GaCuY2 in No. 123, (110) slab, 12.1 Å thick layer by DFT-HSE06 (remark: doubtful: it includes the strain energy of another functional's geometry) -> γ_surf 1.1 J/m2
InCu4Pd7 in No. 2 by DFT-r2SCAN -> calculated band gap Eg 0.0 eV